We ran rSCAN on the lanthanum silver copper silicide La2AgCuSi2 (space group P-6m2) (+1.6% uniaxial strain along [0001]) and found that its electronic DOS in a window of about ±0.2 eV centered on the Fermi energy is 0.601 states/eV per atom.
We ran DFT (PBE) on the tungsten molybdenum nitride WMo3N4 (space group P-6m2) (-4.5% uniaxial strain along [0001]) and found that its electronic DOS in a window of about ±0.2 eV centered on the Fermi energy is 0.373 states/eV per atom.
We ran rSCAN on SnGe7 (space group Pmm2) and found that its electronic DOS in a window of about ±0.2 eV centered on the Fermi energy is 0.019 states/eV per atom.
We ran vdW-DF-cx on the indium phosphide InP (space group P4/nmm) (remark: doubtful) and found that its electronic DOS in a window of about ±0.2 eV centered on the Fermi energy is 0.267 states/eV per atom.
We ran SCAN on SnSi3CGe3 (space group Pm) (+3% biaxial strain in the (001) plane) and found that its electronic DOS in a window of about ±0.2 eV centered on the Fermi energy is 0.114 states/eV per atom.
We ran DFT-LDA on the vanadium nitride VN (space group Fm-3m) (at 10 GPa) and found that its electronic DOS in a window of about ±0.2 eV centered on the Fermi energy is 0.788 states/eV per atom and its mean Fermi speed is 4.668 10⁵ m/s.
When AgAu4Pd intermetallic (space group P-6m2) is calculated with BLYP, the electronic DOS in a window of about ±0.2 eV centered on the Fermi energy is 0.324 states/eV per atom.
We ran SCAN on the ruthenium iridium silicide RuIrSi4 (space group R-3m) (+1% biaxial strain in the (0001) plane) and found that its electronic DOS in a window of about ±0.2 eV centered on the Fermi energy is 0.512 states/eV per atom.